Computed values

r2SCAN predicts that the vacancy–hydrogen complex (V_W–H_i) in 2H-tungsten(IV) sulfide (2H polytype, at the measured lattice, charge -2, Cs symmetry, local vibrational mode: the highest of 3, mainly a stretch of S-H) has a deuterium isotopic shift Δν in the harmonic approximation (D substituted for the defect H) of -724.2 cm^-1, a ν(H)/ν(D) (harmonic, H → D at the defect) of 1.394 and an isotopic shift of the harmonic frequency on replacing ³²S with ³⁴S at one site 1.35 Å from the H atom of the defect of -2.2 cm^-1.
ωB97M-V/C-PCM//B3LYP-D4 predicts that the aqueous reaction CH3C(O)OOH + Si(OH)3(Si(GeH3)(SiH3)2) → CH3COOH + Si(OH)3(OSi(GeH3)(SiH3)2) (undissociated molecules at 1 mol/L in pure water, no explicit solvent) (remark: checked against only a few measurements) has a G(products) − G(reactants) at 25 °C of -513.2 kJ/mol.
ωB97M-V/SMD//B3LYP-D4 predicts that HF2⁻-induced cleavage of the Si-C bond of Si(OH)3-C6H5 in water (cluster model of an as-deposited or plasma-treated low-k film) (3 extra explicit H2O, [etchant] = 1 M, associative pathway) (remark: this method missed its lab check) has a Gibbs free energy of the reactant complex relative to the separated reactants at 25 °C of 5.8 kJ/mol, a G_rel of the 1st TS (forming Si–F bond, 25 °C, zero at separated reactants) of 53.6 kJ/mol, a Gibbs free energy of the intermediate (adduct) relative to the separated reactants at 25 °C of 33.2 kJ/mol, a ΔG‡(TS2) with respect to the separated reactants for Si–C scission with H transfer at 25 °C of 116.2 kJ/mol and a ΔG(separated reactants → product complex) at 25 °C of -96.7 kJ/mol.
r2SCAN gives the (210) surface of ZrC (space group Fm-3m) (15.8 Å slab, relaxed in the 1×1 cell, cut between atomic planes 1.05 Å apart, with Zr and C outermost on both sides, for the C atom 0.99 Å below the outermost atom) an outward relaxation relative to the bulk-terminated position of -0.05 angstrom, a lateral atomic relaxation from the bulk-truncated position of 0.10 angstrom, a Bader charge of -1.87 e and a minimum C-Zr distance of 2.108 angstrom.